Computed values

formula & symmetry & case & method & surface energy [J/m2] \\
\hline
Ti$_{6}$N$_{2}$O & P$\bar{3}$1m & (10$\bar{1}$0) face, d$_{slab}$ = 17.8 Å & PBEsol & 2.83 \\